Simulation summary

compound, space group, case, method, remark, result
stannite SnHgCu2Te4, -, "germanium at the mercury position, 1 in 4", r²SCAN+rVV10, doubtful, ΔE_sub 0.88 eV
Ti2PbO5(100) surface, "Pmmn, No. 59", 5.6 Å film, WC, doubtful: it includes the strain energy of another functional's geometry, surface energy 0.89 J/m2